First-principles data

## CuSbSe (#62)
r²SCAN results
formation energy: -0.17 eV/atom

## Ca₅Pd₂Rh (#55)
r²SCAN results
formation energy: -0.46 eV/atom

## Ag₄Ga₂Mg₂Zn (#12)
r²SCAN results
formation energy: -0.08 eV/atom

## MgAg3In (P21/c)
r²SCAN results
formation energy: -0.08 eV/atom

## BGaNi₅ (#123)
r²SCAN results
formation energy: -0.23 eV/atom

## CuO₃Ra₂ (#71)
r²SCAN+U results
formation energy: -2.08 eV/atom

## Ti2Rh5Pt (Pbam)
r²SCAN results
formation energy: -0.75 eV/atom

## RaCuCmS₃ (#63)
r²SCAN+rVV10 results
formation energy: -1.89 eV/atom

## Ge₂MgRh₂ (#139)
r²SCAN results
formation energy: -0.51 eV/atom

## CaNi2Rh3 (P6/mmm)
r²SCAN results
formation energy: -0.13 eV/atom

## CsEuO₂ (#194)
r²SCAN results
formation energy: -2.46 eV/atom

## LiRb₃Se₈U₃ (#166)
r²SCAN+rVV10 results
formation energy: -1.54 eV/atom